Computed values

[r2SCAN-D4/SMD//B3LYP-D4] transformation of S(O)₂(OH)(OOH) plus SiF₂(OH)(CH₂SiH₃) into H₂SO₄ plus SiF₂(OH)(OCH₂SiH₃) under aqueous conditions, non-ionized species at 1 mol·L⁻¹ in pure water, solvent not modeled explicitly (remark: checked against only a few measurements): Gibbs free energy change for the reaction at 25 °C = -307.6 kJ mol⁻¹
[harmonic transition-state theory on r2SCAN+rVV10//rev-vdW-DF2] reaction ZrHI₃* + H* → ZrI₃* + H₂* on Al-terminated D023-ZrAl₃(110) (remark: the same calculation in rev-vdW-DF2 missed its lab check on barriers; the saddle is only one stage's, and another may be higher; a lower path, on which other bonds change too, may exist; DFT didn't follow the whole path): log10(k_f/s⁻¹) at 200 °C, per site at unit coverages = 1.4, log10(k_f/s⁻¹) at 300 °C, per site at unit coverages = 3.8, log10(k_f/s⁻¹) at 400 °C, per site at unit coverages = 5.5, 300 °C reverse rate constant per site at unit coverages, log10(k/s⁻¹) = 9.6
[r²SCAN] monoclinic InGaZnO₄ (P2/m, #10), Zn_Ga–N_O center, ordered-cation cell, O site, neighbours 1 Ga + 3 In, d_avg = 2.15 Å, M = 1 μB (q = +3), M = 2 μB (q = +2), metastable at q = +2 (remark: it has rearranged away from the named sites; an unsure charge correction): generalized coordinate change ΔQ, charge states +3/+2 = 3.73 amu^½ Å, largest atom displacement on changing charge state, +3/+2 = 0.20 Å
[HSE] HfZrO₄ (Cmmm, #65), K_Zr defect: max. stable charge state q = 1 e, lowest stable net charge = -3 e
[rev-vdW-DF2] clean Ir(111), ordered monolayer of the thiol C6HF5S (R-SH → RS* + ½ H2, R = pentafluorophenyl), 1-molecule cell, 2.62 molecules/nm² (remark: this kind of calculation missed its lab check; such tilts were far too large; a ring has leant over, and binds through its carbons): cant angle of the chains from the surface normal = 70 °
[optB86b-vdW on r2SCAN geometries] hexagonal MoC (P6̄m2, #187), Ca diffusion by exchange with a vacancy, on the Mo sublattice, in a pair with one Mo vacancy (remark: not checked against measurements; the host rearranges differently round the pair and the lone vacancy): vacancy–solute binding energy, positive for attraction = 1.57 eV
[LAK on r2SCAN geometries] amorphous In-Ga-Zn oxide (In:Ga:Zn = 3:2:1), O atom (bonded to 2 In and 1 Ga; 3.22 Å from the defect) at an O vacancy holding two H (charge +2; as one H on metal and a hydroxyl; the missing O was bonded to 2 In, 1 Ga and 1 Zn; nearest metals Zn at 1.8 Å, Ga at 1.9 Å, In at 2.8 Å, In at 2.8 Å and In at 3.2 Å) (remark: such values missed their lab check; a learned potential made the glass): ¹⁷O NMR quadrupolar coupling parameter C_Q = 4.54 MHz
[PBEsol on r2SCAN geometries] rhenium interstitial in amorphous TiB₂, initially placed in the largest voids and relaxed, averaged over sites (remark: not checked against measurements; a learned potential made the glass; the glass settled further at some sites): solution energy relative to bulk Re = -0.50 eV